First-principles data

compound  case  method  remark  result
amorphous InZnO_x (In/Zn = 1/3)  Zn atom (bonded to 4 O; 2.73 Å from the defect) at an O vacancy holding two H (charge 0; as two H on metals; the missing O was bonded to 4 Zn; nearest metals Zn at 1.7 Å, Zn at 2.0 Å, Zn at 2.5 Å, Zn at 3.1 Å and Zn at 3.4 Å)  HSE06 on r2SCAN geometries  such values missed their lab check; a learned potential made the glass; includes a lasting rearrangement of the glass  quadrupole coupling C_Q of ⁶⁷Zn -19.8 MHz
amorphous Ga-Zn oxide (Ga:Zn = 2:1)  Zn atom (bonded to 4 O; 3.98 Å from the defect) at interstitial H (charge -1; as a hydroxyl; nearest metals Ga at 2.4 Å, Ga at 2.5 Å, Ga at 2.6 Å, Ga at 2.8 Å and Zn at 3.0 Å)  r2SCAN  such values missed their lab check; a learned potential made the glass; metals trap two of the electrons; includes a lasting rearrangement of the glass  quadrupole coupling C_Q of ⁶⁷Zn -25.9 MHz; field-gradient asymmetry η 0.65
amorphous GaZnO_x (Ga/Zn = 1/5)  Zn atom (bonded to 4 O at 1.92 to 2.05 Å) (the higher in coupling of 2 such), non-defective cell, melt-quench realization 6  HSE06 on r2SCAN geometries  such values missed their lab check; a learned potential made the glass  quadrupole coupling C_Q of ⁶⁷Zn 20.0 MHz
amorphous InZnO_x (In/Zn = 5/1)  Zn atom (bonded to 4 O; to 5 O without the defect; 3.07 Å from the defect) at interstitial H (charge -1; as H on metal; nearest metals In at 1.8 Å, In at 1.9 Å, In at 2.1 Å, Zn at 3.1 Å and In at 3.4 Å)  r2SCAN  such values missed their lab check; a learned potential made the glass; the structure isn't a minimum in HSE06; usually not the lowest form at this charge  quadrupole coupling C_Q of ⁶⁷Zn 43.2 MHz; field-gradient asymmetry η 0.42
amorphous InZnO_x (In/Zn = 2/1)  Zn atom (bonded to 5 O; 3.08 Å from the defect) at an O vacancy holding one H (charge -1; as H on metal; the missing O was bonded to 4 In; nearest metals In at 2.0 Å, In at 2.2 Å, In at 2.3 Å, In at 2.6 Å and Zn at 3.5 Å)  LAK on r2SCAN geometries  such values missed their lab check; a learned potential made the glass; it may ionize in a larger cell; metals trap two of the electrons, and in HSE06 such forms are almost never as stable as charge +1  quadrupole coupling C_Q of ⁶⁷Zn 23.3 MHz
non-crystalline In–Ga–Zn oxide with [In]:[Ga]:[Zn] = 2:1:3  Zn atom (bonded to 4 O; 3.12 Å from the defect) at an O vacancy (charge +2; the missing O was bonded to 2 In and 1 Zn; nearest metals Zn at 2.1 Å, In at 2.4 Å, In at 2.8 Å, Zn at 3.1 Å and Zn at 3.1 Å)  r2SCAN  such values missed their lab check; a learned potential made the glass; includes a lasting rearrangement of the glass  quadrupole coupling C_Q of ⁶⁷Zn 16.3 MHz; field-gradient asymmetry η 0.84
amorphous InGaZnO4 generated with a cooling rate of 3 K/ps  Zn atom (bonded to 5 O; 2.26 Å from the defect) at an O vacancy with one H 3.7 Å away (charge -1; as H on metal; the missing O was bonded to 1 In, 1 Ga and 2 Zn; the metals nearest to the vacant site are Ga at 1.2 Å, Ga at 1.7 Å, Ga at 2.8 Å, Zn at 3.0 Å and In at 3.3 Å)  r2SCAN  such values missed their lab check; a learned potential made the glass; it may ionize in a larger cell; metals trap two of the electrons, and in HSE06 such forms are almost never as stable as charge +1; the sign means little, as η is near 1  quadrupole coupling C_Q of ⁶⁷Zn -18.3 MHz; field-gradient asymmetry η 0.99
amorphous GaZnO_x (Ga/Zn = 1/2)  Zn atom (bonded to 4 O at 1.91 to 2.06 Å) (the 2nd highest in coupling of 3 such), non-defective cell, melt-quench realization 4  HSE06 on r2SCAN geometries  such values missed their lab check; a learned potential made the glass  quadrupole coupling C_Q of ⁶⁷Zn -14.3 MHz
amorphous InZnO_x (In/Zn = 1/5)  Zn atom (bonded to 4 O; 3.32 Å from the defect) at an O vacancy (charge +2; the missing O was bonded to 4 Zn; nearest metals Zn at 1.9 Å, Zn at 2.2 Å, Zn at 2.5 Å, Zn at 2.5 Å and Zn at 3.3 Å)  r2SCAN  such values missed their lab check; a learned potential made the glass  quadrupole coupling C_Q of ⁶⁷Zn -7.5 MHz; field-gradient asymmetry η 0.35
amorphous InZnO_x (In/Zn = 1/2)  Zn atom (bonded to 4 O at 1.99 to 2.10 Å), non-defective cell, melt-quench realization 4  r2SCAN  such values missed their lab check; a learned potential made the glass  quadrupole coupling C_Q of ⁶⁷Zn 20.7 MHz; field-gradient asymmetry η 0.53
amorphous InZnO_x (In/Zn = 1/1)  Zn atom (bonded to 4 O; 3.59 Å from the defect) at an O vacancy with one H 2.2 Å away (charge -1; as H on metal; the missing O was bonded to 2 In and 1 Zn; the metals nearest to the vacant site are Zn at 1.7 Å, In at 1.7 Å, In at 1.9 Å, Zn at 3.1 Å and Zn at 3.5 Å)  HSE06 on r2SCAN geometries  such values missed their lab check; a learned potential made the glass; it may ionize in a larger cell; metals trap two of the electrons, and in HSE06 such forms are almost never as stable as charge +1  quadrupole coupling C_Q of ⁶⁷Zn -21.8 MHz
non-crystalline In–Ga–Zn oxide with [In]:[Ga]:[Zn] = 1:1:4  Zn atom (bonded to 4 O; to 5 O without the defect; 2.64 Å from the defect) at an O vacancy holding one H (charge +1; as H on metal; the missing O was bonded to 1 In, 1 Ga and 2 Zn; nearest metals Ga at 1.8 Å, Zn at 2.0 Å, In at 2.5 Å, Zn at 2.6 Å and Ga at 3.2 Å)  HSE06 on r2SCAN geometries  such values missed their lab check; a learned potential made the glass  quadrupole coupling C_Q of ⁶⁷Zn 36.6 MHz
amorphous In-Ga-Zn oxide (In:Ga:Zn = 2:1:2)  Zn atom (bonded to 4 O; 3.40 Å from the defect) at an O vacancy holding one H (charge +1; as H on metal; the missing O was bonded to 2 In and 1 Ga; nearest metals In at 2.0 Å, Ga at 2.0 Å, In at 2.1 Å, Ga at 3.2 Å and Zn at 3.6 Å)  r2SCAN  such values missed their lab check; a learned potential made the glass; includes a lasting rearrangement of the glass  quadrupole coupling C_Q of ⁶⁷Zn -20.3 MHz; field-gradient asymmetry η 0.65
non-crystalline In–Ga–Zn oxide with [In]:[Ga]:[Zn] = 3:1:1  Zn atom (bonded to 4 O; 2.73 Å from the defect) at an O vacancy with one H 2.1 Å away (charge -1; as H on metal; the missing O was bonded to 1 In and 3 Zn; the metals nearest to the vacant site are Zn at 1.6 Å, Zn at 1.9 Å, In at 2.0 Å, Zn at 2.7 Å and Zn at 3.3 Å)  LAK on r2SCAN geometries  such values missed their lab check; a learned potential made the glass; it may ionize in a larger cell; metals trap two of the electrons, and in HSE06 such forms are almost never as stable as charge +1  quadrupole coupling C_Q of ⁶⁷Zn 27.8 MHz
amorphous In-Ga-Zn oxide (In:Ga:Zn = 2:1:1)  Zn atom (neighbours O at 1.90, 1.92 and 2.15 Å; H at 1.70 Å; nearest metal In at 2.88 Å; 1.7 Å from the defect) at an O vacancy holding one H (charge -1; as H on metal; the missing O was bonded to 3 In and 1 Zn; nearest metals Zn at 1.7 Å, In at 1.9 Å, In at 2.0 Å, In at 2.4 Å and Ga at 3.7 Å)  r2SCAN  such values missed their lab check; a learned potential made the glass; it may ionize in a larger cell; metals trap two of the electrons, and in HSE06 such forms are almost never as stable as charge +1  quadrupole coupling C_Q of ⁶⁷Zn 30.7 MHz; field-gradient asymmetry η 0.68
amorphous Ga-Zn oxide (Ga:Zn = 1:1)  Zn atom (bonded to 4 O at 1.89 to 2.01 Å), defect-free, quenched sample 4  r2SCAN  such values missed their lab check; a learned potential made the glass  quadrupole coupling C_Q of ⁶⁷Zn -18.1 MHz; field-gradient asymmetry η 0.41
amorphous In-Ga-Zn oxide (In:Ga:Zn = 1:3:2)  Zn atom (bonded to 3 O; to 4 O without the defect; 3.22 Å from the defect) at interstitial H (charge -1; as a hydroxyl; nearest metals Ga at 2.5 Å, Zn at 2.5 Å, Zn at 2.6 Å, Ga at 2.7 Å and In at 2.9 Å)  LAK on r2SCAN geometries  such values missed their lab check; a learned potential made the glass; metals trap two of the electrons, and in HSE06 such forms are almost never as stable as charge +1; includes a lasting rearrangement of the glass  quadrupole coupling C_Q of ⁶⁷Zn 28.1 MHz
non-crystalline In–Ga–Zn oxide with [In]:[Ga]:[Zn] = 5:1:6  Zn atom (bonded to 5 O; to 4 O without the defect; 2.43 Å from the defect) at an O vacancy holding one H (charge -1; as H on metal; the missing O was bonded to 4 In; nearest metals In at 1.5 Å, In at 2.1 Å, In at 2.2 Å, In at 2.5 Å and Zn at 3.7 Å)  r2SCAN  such values missed their lab check; a learned potential made the glass; it may ionize in a larger cell; metals trap two of the electrons, and in HSE06 such forms are almost never as stable as charge +1  quadrupole coupling C_Q of ⁶⁷Zn -23.7 MHz; field-gradient asymmetry η 0.66
non-crystalline In–Ga–Zn oxide with [In]:[Ga]:[Zn] = 1:1:2  Zn atom (bonded to 3 O and 1 H; to 4 O without the defect; 1.87 Å from the defect) at an O vacancy holding one H (charge +1; as H on metal; the missing O was bonded to 2 Ga and 1 Zn; nearest metals Ga at 1.7 Å, Zn at 2.1 Å, Ga at 2.4 Å, Zn at 3.5 Å and Zn at 3.6 Å)  LAK on r2SCAN geometries  such values missed their lab check; a learned potential made the glass  quadrupole coupling C_Q of ⁶⁷Zn 22.1 MHz